DD-PBE0 on HSE06 geometries run on zincblende SiGe, iron incorporated on the silicon sublattice, ordered alloy, charge -2, total spin 2, pseudo-Td finished: net spin magnetization summed over all Fe sites = 3.64 electrons, net spin magnetization summed over all Ge sites = 0.51 electrons, net spin magnetization summed over all Si sites = -0.15 electrons
PBEsol on HSE06 geometries run on monoclinic gallium oxide, lithium incorporated on the gallium sublattice paired with iron incorporated on the gallium sublattice, charge state -2, total spin 5/2, Ga sites with CN = 6 (avg. Ga–O 2.00 Å) and CN = 6 (avg. 2.00 Å), point group ≈ C1 finished: net spin magnetization summed over all Fe sites = 4.02 electrons, net spin magnetization summed over all Ga sites = 0.07 electrons, net spin magnetization summed over all Li sites = 0.00 electrons, net spin magnetization summed over all O sites = 0.91 electrons